Simulation summary

compound, symmetry, system, theory, remark, result
ordered W0.25Mo0.75N, #43, -, r2SCAN, -, density of electronic states g(E) within roughly 0.4 eV on either side of the Fermi level 0.397 states/eV per atom; E − E(C2/m ordering) -2.186 meV per atom
Al3B5N8, P3m1, at 2 GPa, LDA, -, density of electronic states g(E) within roughly 0.4 eV on either side of the Fermi level 0.175 states/eV per atom
CoPW, #62, -, PBE, "doubtful: the average over energy may be far from the value at the Fermi level itself, and can even change the other way", density of electronic states g(E) within roughly 0.4 eV on either side of the Fermi level 0.614 states/eV per atom
O8TiV2W, #6, in the unit cell of Nb2WTiO8, LDA, -, density of electronic states g(E) within roughly 0.4 eV on either side of the Fermi level 0.386 states/eV per atom; electron spin polarization in an energy window around E_F 60.22 %; highest spin magnetic moment among all atomic sites 1.642 μ_B